| Formula | Space group | Method | Result | measured |
|---|---|---|---|---|
| double perovskite LiSr2ReO6 | I4/m | DFT (PBE) | E_f -2.36 eV per atom | - |
| Ta4Co5As5 | I-4 | HSE06 hybrid DFT | calculated E_g (direct) 1.95 eV | - |
| Li2EuYO4 | P21 | a learned potential, which relaxed it where DFT didn't | MLIP-relaxed volume 13.25 Å3/atom; formation energy of the structure optimised solely with a machine-learnt potential -3.090 eV per atom; E_hull (ML potential only, no DFT relaxation) 33 meV per atom | - |
| Ac2CoMnO6 | C2/m | r2SCAN+U | density ρ 8.96 g/cm³; energy above the lowest-energy combination of other phases -66 meV per atom | - |
| Ac3 Li1 S7 Sn1 | P6_3 | r2SCANh | calculated band gap 3.27 eV | - |
| BaMoO3 | C2/c | r2SCAN+U | largest local moment 1.03 Bohr magnetons; μ_0M 0.00 T; ferromagnetic stabilization energy relative to the lowest competing magnetic order -135 meV per magnetic atom | - |
| Ag1 Br2 Cs1 | P4/nmm | HSE06 hybrid DFT | calculated E_g (direct) 3.53 eV; density ρ 4.48 g/cm³; energy above the lowest-energy combination of other phases 4 meV per atom | - |
| rhombohedral potassium niobate | R3m | DFT (PBEsol) | density ρ 4.65 g/cm³ | KNbO3 (Amm2): density = 4.59 g/cm³ (298 K) |